- TiHf₃N₄ in Pm3̄m: DFT-PBEsol νH 0.246, speed of sound (longitudinal, polycrystalline) 6.599 km/s, aggregate shear-wave velocity VS 3.832 km/s, Debye temperature ΘD from the average sound velocity 570.7 K
- Mn₄ZrPb₅O₁₅ in Pmm2: PBE+U volume per atom 13.2 Å³/atom
- MgLuIn3Ga3 in P-4m2: DFT-PBEsol formation energy from the elements -0.21 eV/atom
- PdCoSbAs in Pmm2, -2.4% biaxial strain in the (001) plane: DFT-PBEsol density of states N(E) averaged over approximately EF ± 0.2 eV 0.551 states/eV per atom, energy relative to the unstrained structure 10.46 meV/atom, average in-plane stress (σxx + σyy)/2 (tensile > 0) -4.182 GPa
- Sn₄Cu₃Au₄Pd in C2/m, -1.2% uniaxial strain along [001]: SevenNet-0 (machine-learned potential) volume per atom 19.1 Å³/atom
- Sn₂CdO₅ in Cmcm, -4.5% biaxial strain in the (001) plane: PBE0 calculated Eg 2.98 eV
- CoSnF6 in Fm-3m: PET-OMat-S (machine-learned potential) VRH shear modulus G 32.29 GPa, Hill Young's modulus EH 84.96 GPa, elastic stiffness coefficient c11 177.7 GPa, elastic stiffness coefficient c12 26.18 GPa, elastic stiffness coefficient c44 16.69 GPa, νH 0.315
- AuCuO₂ in R3̄m: DFT-r2SCAN density of states N(E) averaged over approximately EF ± 0.2 eV 0.461 states/eV per atom, mean Fermi velocity ⟨vF⟩ 3.457 10⁵ m/s
- HTT NiLa₂O₄, at 2 GPa: DFT-PBE density of states N(E) averaged over approximately EF ± 0.2 eV 0.448 states/eV per atom, degree of spin polarisation around EF -75.56 %, largest atomic spin magnetic moment 0.849 μB; vs observed: NiLa2O4 (phase not stated) at ambient pressure: ordered moment = 1.68 μB (for Ni, neutron diffraction)
- GaInPAs in R3m, +2.4% biaxial strain in the (0001) plane: DFT-PBE (remark: doubtful: the gap is so narrow that the bands may be crossed or inverted) calculated smallest valence-to-conduction band gap at the same k-point 0.118 eV
- Ni₃Co₂Si₁₀ in Immm, +2% biaxial strain in the (001) plane, other dimensions held: DFT-r2SCAN density of states N(E) averaged over approximately EF ± 0.4 eV 0.170 states/eV per atom
- InAlAsBi in Pm: DFT-r2SCAN formation energy from the elements -0.21 eV/atom
- Au3CuNi2Sn2 in Amm2, -1.2% uniaxial strain along [100]: DFT-PBEsol density of states N(E) averaged over approximately EF ± 0.2 eV 0.475 states/eV per atom, energy relative to the unstrained structure 0.538 meV/atom, applied uniaxial stress (σ > 0 for tension) -0.957 GPa
- zinc-blende BiGa, at 1 GPa: DFT-PBE (remark: without LO-TO splitting) highest phonon wavenumber at q = 0 (without LO–TO splitting) 176 cm⁻¹
- InAl2As3 in P3m1: PET-OMat-S (machine-learned potential) (remark: doubtful: it includes the strain energy of another functional's geometry) formation energy from the elements 0.11 eV/atom
- GeBi₂Sb₂Te₇ in P3̄m1, -4.5% uniaxial strain along [11-20]: rev-vdW-DF2 volume per atom 31.9 Å³/atom
- Li₂F in P3̄m1, -1.6% uniaxial strain along [11-20]: DFT-PBEsol (remark: doubtful) density of states N(E) averaged over approximately EF ± 0.2 eV 0.133 states/eV per atom
- FeCoSeTe, sheet: DFT-PBE (remark: doubtful) lattice parameter a 3.754 Å, unit-cell parameter b 3.763 Å, mean nearest-neighbour (NN) spacing 2.338 Å, separation of the outermost nuclei along the surface normal 2.928 Å
- Mo₅B₆ in Cmmm, +3% biaxial strain in the (001) plane: LDA (VWN) (remark: doubtful: the average over energy may be far from the value at the Fermi level itself, and can even change the other way) density of states N(E) averaged over approximately EF ± 0.4 eV 0.415 states/eV per atom
- W₃TaS₂Se₆ in Pm, -1.5% uniaxial strain along [001]: GFN1-xTB (tight binding) volume per atom 17.8 Å³/atom
- MoIrSi in F-43m, on the lattice of MoCoSi: DFT-PBE lowest q = 0 optical phonon frequency ν_opt (minus sign if imaginary) 320.1 cm⁻¹
- NiFe₃P₄ in Pm: DFT-PBE density of states N(E) averaged over approximately EF ± 0.2 eV 0.368 states/eV per atom
- MoTaN₂ in P3m1, -1% uniaxial strain along [0001]: DFT-PBEsol volume per atom 10.2 Å³/atom
- MnPbO₂ in R3̄m: DFT-PBE largest atomic spin magnetic moment 3.683 μB